Simulation summary

## Fe5Sn7 [I4mm], In substituting for Sn (site 1 of 3), 1 in 21
r2SCAN+rVV10 results
density of states within about 0.4 eV of the Fermi energy: 0.514 states/eV per atom
spin polarization near EF: -16.93 %
total magnetic moment per cell: 35.92 Bohr magnetons
maximum local spin moment: 2.675 Bohr magnetons

## trigonal Cr4Mo3V2 [#164]
r2SCAN+rVV10 results
mean atomic volume: 13 A^3/atom

## NaCl-type uranium monoantimonide, neutral uranium vacancy, supercell of 32 atoms, under antimony-rich conditions
optPBE-vdW results
remark: doubtful: it includes the strain energy of another functional's geometry
energy of formation: 0.7 eV

## Hf4Te5S3 [Cm]
r2SCAN+D3(BJ) results
density ρ: 7.109 g/cm^3
mean nearest-neighbour distance: 2.675 Å
length of lattice vector a: 13.25 Å
b: 7.653 Å
lattice constant c: 6.680 Å
lattice angle β of the conventional cell: 92.80 degrees

## orthorhombic As2Ni5 [#72]
GGA-PBEsol results
minimum optical phonon frequency ω_min at the Γ point (imaginary modes negative): 13.28 1/cm

## orthorhombic NbRh(110) surface [#51], thickness t = 7.8 Å
HSEsol results
density of states within about 0.2 eV of the Fermi energy: 0.535 states/eV per atom

## tetragonal Co2NiPt3 [#123], iron-for-cobalt substitution (site 1 of 3), 25% Fe-doped
HSE results
density of states within about 0.4 eV of the Fermi energy: 0.378 states/eV per atom
spin polarization near EF: -44.92 %
total magnetic moment per cell: 14.82 Bohr magnetons
maximum local spin moment: 3.555 Bohr magnetons

## orthorhombic CaCuLaNi(010) surface [#38], thickness t = 5.9 Å
GGA-PBEsol results
density of states within about 0.2 eV of the Fermi energy: 0.871 states/eV per atom

## trigonal AgAl2Co(11-20) surface [#164], thickness t = 8.5 Å
HSE results
remark: doubtful: it includes the strain energy of another functional's geometry
γ_surf: 1.3 J/m2

## tetragonal As2SbSn4(101) surface [#121], thickness t = 15.7 Å
r2SCAN+D3(BJ) results
vacuum work function: 4.3 eV

## rhombohedral Pb8SSe3Te4 [#166], neutral hydrogen interstitial, relative to the pure elements, supercell of 32 atoms
PET-OMAD-S (machine-learned potential) results
energy of formation: 0.7 eV

## tetragonal FePt2(001) surface [#141], thickness t = 5.7 Å
MEAM (force field) results
γ_surf: 2.7 J/m2

## orthorhombic NbSbZr [#62], neutral niobium vacancy, relative to the pure elements, supercell of 24 atoms
SevenNet-0 (machine-learned potential) results
energy of formation: 0.6 eV

## hexagonal CoPb3Zr5 [#193], aluminum-for-cobalt substitution, 1-in-4 replacement
r²SCAN results
substitutional energy: -0.7 eV

## tetragonal TiVW [#129]
PET-OMAD-S (machine-learned potential) results
mean atomic volume: 15 A^3/atom

## cubic Al5S8Zn [#216]
rMS-RPBEl results
remark: doubtful
density of states within about 0.4 eV of the Fermi energy: 0.158 states/eV per atom

## Ra2ScSbO6 [Fm-3m]
PET-MAD-S 1.6 (machine-learned potential) results
compression modulus: 127 GPa

## orthorhombic ZrSe2 (zirconium(IV) selenide) [#29], chlorine-for-selenium substitution (4-fold site), 1-in-16 replacement
GGA-PBEsol results
remark: doubtful
substitutional energy: 0.0 eV

## tetragonal Ag2AlGaO4 [#82]
HSE results
ΔHf: -1.6 eV atom⁻¹

## monoclinic MgO2V [#12], neutral vanadium vacancy, 32 atoms per supercell
optPBE-vdW results
remark: doubtful: the moment doesn't fit the electron count, so bands are partly filled on this k-mesh
total magnetic moment per cell: 2.463 Bohr magnetons
maximum local spin moment: 2.133 Bohr magnetons

## Mg4IrPtAl2 [P-6m2], (11-20) surface, 8.6 Å film
r²SCAN results
mean nearest-neighbour distance: 2.620 Å
film thickness (nucleus to nucleus): 6.795 Å
minimum interatomic distance: 2.391 Å

## orthorhombic MoTa3(010) surface [#71], thickness t = 4.6 Å
TASK results
calculated energy gap: 0.0 eV

## delta-Al3Pd2(10-10) surface, thickness t = 14.6 Å
GGA-PBEsol results
density of states within about 0.2 eV of the Fermi energy: 0.310 states/eV per atom

## monoclinic Cl4IRb5(110) surface [#12], thickness t = 13.4 Å
HSE12 results
calculated energy gap: 5.1 eV